crystal & symmetry & method & average DOS within approximately ±0.2 eV of the Fermi level [states/eV per atom] \\
\hline
zirconium(III) nitride & P6$_{3}$/mmc & WC & 0.272 \\